Computed values

Crystal & Space group & Theory & Formation energy [eV per atom] & observed \\
\hline
NiAs-type FeSe & - & r²SCAN & -0.26 & formation enthalpy = -75 kJ/mol (NiAs type, 298 K) \\
KMgPO4·H2O & Pmn21 & r2SCAN+rVV10 & -2.27 & - \\
FeB-type MnB & - & r²SCAN & -0.47 & formation enthalpy = -75.3 kJ/mol, or -0.39 eV/atom (298 K) \\
CsLuSiS$_{4}$ & No. 14 & HSEsol & -1.59 & - \\